Calculated properties

With DLPNO-CCSD(T)/CBS//B3LYP-D4 plus ωB97M-V/SMD solvation, we obtain for the reaction of water with Ge(OH)₃-OSiH₃ (SiGe oxide cluster model) that breaks the Ge–O bond in aqueous solution (associative mechanism, in pure water, 3 extra water molecules treated explicitly) (remark: this method missed its lab check; in ωB97M-V/SMD it lies below a neighboring minimum, so is no barrier from that side) a Gibbs energy of the second transition state relative to the separated reactants (2 H transfers, 25 °C) of 70.4 kJ/mol, a Gibbs energy of the third transition state relative to the separated reactants (H transfer, 25 °C) of 62.9 kJ/mol and a Gibbs energy of the fourth transition state relative to the separated reactants (Ge-O breaks, 25 °C) of 51.8 kJ/mol.
Calculations on the gas-phase reaction SbI3 + H2O → SbI2(OH) + HI with transition-state theory on ωB97M-V//PBE0-D3(BJ) (remark: not checked against measurements; the barrier from the reactants' complex may be much higher) yield a log10 of the rate per molecule in s⁻¹ under 100 Pa of the co-reactant (200 °C) of -4.4, a log10 of the rate per molecule in s⁻¹ under 100 Pa of the co-reactant (300 °C) of -3.1 and a log10 of the rate per molecule in s⁻¹ under 100 Pa of the co-reactant (400 °C) of -2.2.
With PBEsol (partly with r2SCAN force constants) + T-matrix and Boltzmann transport, we obtain for the point defect As_Sn in cassiterite (tin(IV) oxide) (defects of charge +1 at 1×10²⁰ cm⁻³, no scattering by free electrons or holes, mean over crystal directions) (remark: the same calculation in r2SCAN missed its lab check on dopants that give free carriers) a lattice thermal conductivity at 300 K (with only the defect's mass change) of 36.3 W/(m K).
With r2SCAN+rVV10, we obtain for wurtzite GaN doped with 16.7% Gd on the cation sites ((0001) layer biaxially strained by -2%, one Ga₄₀Gd₈N₄₈ quasirandom cell, no configurational averaging) a mean Born effective charge of Ga (perpendicular to c) of 2.66 e, a mean Born effective charge of Ga (along c) of 2.79 e, a mean Born effective charge of Gd (perpendicular to c) of 3.26 e, a mean Born effective charge of Gd (along c) of 3.45 e, a mean Born effective charge of N (perpendicular to c) of -2.76 e and a mean Born effective charge of N (along c) of -2.90 e.
Calculations on gaseous LaCl2(NCO)⁻ (doublet, anion of: dichloro(isocyanato)lanthanum) with ωB97X-D3(BJ) yield a zero-point energy of 0.381 eV, a lowest harmonic wavenumber of 23 cm-1 and a highest harmonic wavenumber of 2287 cm-1.
Calculations on the reaction RuO4 → RuO3* + O* on O-precovered Mo(110) (θ = 0.5 ML, threefold hollows, 2×1 structure) (simulation cell cross-section 1.12 nm²) with r2SCAN+rVV10 (remark: not checked against measurements; other bonds change too) yield a reaction energy (from the separated reactants to the adsorbed products) of -6.95 eV.
With rev-vdW-DF2, we obtain for the reaction RuCp2* + O* → Ru(cyclo[CCHCHCHCH])(Cp)* + OH* on Ru(10-15) (remark: this method missed its lab check; a lower minimum lies just before the saddle) an activation barrier from the separately adsorbed reactants of 1.07 eV.
Calculations on YPdSn [Pnma] (r2SCAN-relaxed structure, b < a < c) with HSE06 hybrid DFT yield a ballistic conductance per area (across the (111) plane) of 0.420 ×10¹⁵ S/m².
Calculations on gaseous Rh(OAc)⁻ (anion of: (acetato)rhodium) with ωB97M-V//ωB97X-D3(BJ) (remark: a ground state's spin is unsure) yield a ground-state spin multiplicity of 4.
Calculations on tricarbonyl(trimethylenemethane)ruthenium adsorbed on a full inhibitor layer of pivalic acid (bound by tBuCOOH + OH* → C5H9O2* + H2O; 2.8 per nm²), less one molecule per cell, on a-SiO₂ (4.1 OH/nm²) (simulation cell cross-section 1.45 nm²) with rev-vdW-DF2//r2SCAN+rVV10 (remark: not checked against measurements; one patch of a glass that a learned potential made; the slab has a lower form) yield a molecular adsorption energy (negative if bound) of -0.64 eV.
With r2SCAN+rVV10, we obtain for Pca2₁ ZrO₂ with 18.8% Sm on cation sites, compensated by vacancies on 4.69% of O sites (0 GPa, Zr₂₆Sm₆O₆₁ quasirandom supercell, single configuration) (remark: not checked against measurements; the polar phase is strongly distorted) a mean optical permittivity of 4.85.
With scalar-relativistic CCSD(T), we obtain for the Si–Bi pair (neutral atoms, isolated) (b = 0 trajectory on the lowest electronic state found, as a function of relative translational energy) (remark: not checked against measurements) a distance of closest approach (at 300 eV) of 0.843 Å and a distance of closest approach (at 1000 eV) of 0.597 Å.
With r2SCAN + harmonic transition-state theory, we obtain for oxygen vacancy near the a-SiO₂/a-InGaZnO₄ interface (2.2 Å into the amorphous InGaZnO4 from interface 2, total charge 0, reaction: the O vacancy + H2 → 2 H on its cations) (remark: one path at one site in one model; an end point may not be fully relaxed; only H's modes are counted; no tunnelling; not checked against measurements) a kinetic isotope effect on the forward rate, hydrogen over deuterium (at 125 °C) of 3.6 and a kinetic isotope effect on the forward rate, hydrogen over deuterium (at 400 °C) of 2.5.
With rev-vdW-DF2, we obtain for dissociation of adsorbed AlBr₂Cl into AlBrCl* and Br* on Al-terminated Al₃Ti(110) a Al-Br distance in the transition state (breaking bond) of 3.06 Å, a magnitude of the transition state's imaginary frequency (rigid slab) of 47 cm-1, a net Bader charge on the adsorbate in the transition state of -1.40 e and a zero-point correction to the forward barrier of -0.01 eV.
With PBEsol ΔSCF on r2SCAN+rVV10 geometries, we obtain for an O atom (in O2; bonded to O, and to Ti of the surface; one of 2 alike) of reacted O3 (split into O (on Ti) and O2 (on Ti)) on (111) face of TiN with a full O adlayer, one-third H-capped, occupying the positions of the missing next N layer (1.08 nm⁻² coverage) (remark: its lab check passed, but had no case like this; an idealized termination; other products may be lower) a core-level O 1s binding energy (from the Fermi level, calibrated to one measured line) of 531.52 eV.
With r2SCAN+rVV10, we obtain for the band of the symmetric C-H stretch of CH3 bonded to Si (one mode per cell) at the reacting site after the step SiH3CH3(g) → SiH2CH3* + H* (at the two atoms of one dimer (bare Si and bare Ge)) on adsorbate-free Si(001)-(2x1) (supercell cross-section 2.4 nm²) (remark: not checked against measurements; this method's intensities are noisy on Si and Ge, and weak ones by twofold or more; the product may have lower forms) an infrared intensity (per cell, field normal to the surface) of 0.2 km/mol.